DFT results

According to hybrid DFT (HSE06), BaPdCuAl in R3m (remark: without LO-TO splitting) has a highest optical phonon frequency at Γ of 274 cm^-1.
According to MACE-MPA-0 (machine-learned potential), intermetallic RuCoNiAl3 in P4mm, No. 99 (+1% equibiaxial strain in (110)) (remark: without LO-TO splitting) has a highest optical phonon frequency at Γ of 327 cm^-1.
According to DFT (PBEsol), the rubidium calcium thorium oxide Rb2CaThO4 in P2/m, No. 10 (remark: without LO-TO splitting) has a highest optical phonon frequency at Γ of 520 cm^-1.
At the DFT (PBEsol) level, the potassium telluride KTe in Pbam, No. 55 (remark: without LO-TO splitting) shows a highest optical phonon frequency at Γ of 149 cm^-1.